DFT results

| Formula | Space group | Case | Functional | Remark | Result | lab value |
|---|---|---|---|---|---|---|
| monoclinic Cd1 Mg1 O2 | Cm | Cl replacing O, under growth conditions most conducive to the defect, on the 2a site at (0.31, 0, 0.46) | r2SCAN with HSE06 band edges | further charges may be stable | defect formation energy at mid-gap -0.32 eV | - |
| monoclinic Pt1 Rh1 Te4 | P2/m | - | r2SCAN+rVV10 | - | electric field gradient (EFG) V_zz at platinum nuclei 7.90 ×10²¹ V/m²; platinum electric field gradient (EFG) asymmetry parameter 0.27 | - |
| tetragonal Te2 Y1 | P4/nmm | - | r2SCAN + SOC | The undoped crystal's own electrons and holes change the coefficient by 10 μV/K or more up to 10²⁰ per cm³ at 300 K, up to 10²¹ at 600 K and up to 10²¹ at 900 K, and the second set's often at heavier doping and lower temperature too. Those values hang on the overlap, and on giving electrons and holes the same relaxation time. r2SCAN can close a real gap | intrinsic a-axis thermopower at 600 K 2 uV/K | - |
| rhombohedral Ga2 Mg1 S2 Se2 | R-3m | - | r2SCAN + SOC | - | intrinsic a-axis thermopower at 900 K -843 uV/K; Seebeck coefficient along c at zero doping and T = 900 K -1014 uV/K | - |
| Ca2PtSb2 | C2/m | - | r2SCAN+rVV10 | - | maximum ρλ over the transport axes 78.9 ×10⁻¹⁶ Ω m² | - |
| orthorhombic Co1 In1 Sc1 | Cmcm | - | r2SCAN + SOC | - | local orbital moment on Sc for spin quantisation along the c axis -0.009 μ_B; local orbital moment on In for spin quantisation along the c axis -0.004 μ_B; orbital magnetic moment of scandium with spins along the a axis -0.008 μ_B; orbital magnetic moment of indium with spins along the a axis -0.001 μ_B | - |
| Ca5TaN4F2 | Amm2 | - | DFT-r2SCAN | - | binding energy per atom relative to free atoms (SOC included) 5.19 eV/atom | - |
| ScPtIn | Pnma | - | DFT-r2SCAN | - | electric field gradient (EFG) V_zz at platinum nuclei 27.7 ×10²¹ V/m²; platinum electric field gradient (EFG) asymmetry parameter 0.44 | - |
| MnRu3 | P63/mmc | - | r2SCAN + SOC | - | local orbital moment on Mn for spin quantisation along the c axis 0.026 μ_B; local orbital moment on Ru for spin quantisation along the c axis 0.048 μ_B; orbital magnetic moment of manganese with spins along the a axis 0.026 μ_B; orbital magnetic moment of ruthenium with spins along the a axis 0.041 μ_B | - |
| CoNi5 | Amm2 | - | r2SCAN + SOC | - | magnetocrystalline anisotropy constant 0.0083 MJ/m³; E_MCA 0.0005 meV per magnetic atom | - |
| tetragonal Ir1 Ni4 Pd1 | P4/mmm | - | r2SCAN + SOC | - | magnetocrystalline anisotropy constant -4.66 MJ/m³; E_MCA -0.42 meV per magnetic atom | - |
| Al5C3N(0001) covered by PbS(100) | - | - | r2SCAN+rVV10 with HSE06 band edges | this method missed its lab check | band offset CBM(PbS) − CBM(Al5C3N) -1.77 eV | - |
| Ba2AuS | Pmmn | - | r2SCAN+rVV10 | - | electric field gradient (EFG) V_zz at gold nuclei 11.1 ×10²¹ V/m²; gold electric field gradient (EFG) asymmetry parameter 0.51; modulus of the gold nuclear quadrupole coupling e²Qq/h 147 MHz; highest pure quadrupole resonance frequency of gold 76.7 MHz | - |
| tetragonal Ge1 O4 Sn1 | I4_1md | Sn monovacancy | r2SCAN with HSE06 band edges | - | unpaired-electron count n_unp at a net charge of +4 2; unpaired-electron count n_unp at a net charge of +2 2 | - |
| double perovskite Ba2YReO6 | - | - | DFT-r2SCAN | - | Weiss temperature θ_W 163 K | Curie-Weiss temperature = -480 K (double perovskite) |
| pseudowollastonite-type BaGeO3 | - | p-type carriers | r2SCAN + SOC | The holes are so heavy that they may hop rather than move in bands, which the calculation assumes | largest ratio of power factor to scattering time at 300 K 4.7 ×10¹⁰ W/(m K² s) | - |
| orthorhombic Ag1 Ba1 La1 S2 Te1 | Cmcm | - | HSE06 + SOC | - | Seebeck coefficient at zero doping and T = 900 K 24 uV/K | - |
| Ba3MgNb2O9 | P-3m1 | Co on Mg's site, in the growth that favours it most | r2SCAN with HSE06 band edges | further charges may be stable | defect formation energy at mid-gap -0.01 eV | - |
| TiFeIrGe | F-43m | - | r2SCAN + SOC | - | local orbital moment on Fe for spin quantisation along the c axis 0.024 μ_B; local orbital moment on Ir for spin quantisation along the c axis 0.020 μ_B; orbital magnetic moment of iron with spins along the a axis 0.020 μ_B | - |
| monoclinic Cl8 Pb2 Pu1 | C2/m | - | r2SCAN+rVV10 shifted to the HSE06 gap | - | n (E ∥ b, λ = 589 nm) 2.05; 589 nm refractive index for polarization 35° off the c-axis 2.07; index of refraction at 17° to the a-axis for a wavelength of 589 nm 2.22 | - |
| tetragonal Ga4 Ir1 Ni3 | I4/mmm | Mössbauer signal from 193Ir nuclei | DFT-r2SCAN | - | electric quadrupole splitting at the iridium nucleus 0.62 mm/s; electric field gradient (EFG) V_zz at iridium nuclei 4.04 ×10²¹ V/m²; iridium electric field gradient (EFG) asymmetry parameter 0.00 | - |
| monoclinic Cu2 Se2 Sn1 Te2 Zn1 | C2 | - | r2SCAN+rVV10 | - | √⟨u²⟩ per Cartesian component for Cu at 0 K 0.053 Å; √⟨u²⟩ per Cartesian component for Zn at 0 K 0.050 Å; √⟨u²⟩ per Cartesian component for Sn at 0 K 0.039 Å; √⟨u²⟩ per Cartesian component for Te at 0 K 0.039 Å; √⟨u²⟩ per Cartesian component for Se at 0 K 0.043 Å | - |
| Bi2Te3(0001) covered by InSe(0001) (P6_3/mmc) | - | - | r2SCAN+rVV10 with HSE06 band edges | - | band offset VBM(InSe) − VBM(Bi2Te3) -0.32 eV; band offset CBM(InSe) − CBM(Bi2Te3) 0.72 eV | - |
| tetragonal Al3 V2 | P4/m | - | DFT-r2SCAN | - | hull distance 82 meV per atom | - |